Calculated properties

## AlO₂H (Pmn2₁, No. 31)
r2SCAN+rVV10, with polar phonons by Feynman's polaron results
effective mass of the large electron polaron: 0.538 m0

## cristobalite-type BPO₄ (I4̄, No. 82)
r2SCAN, with polar phonons by Feynman's polaron results
effective mass of the large electron polaron: 0.741 m0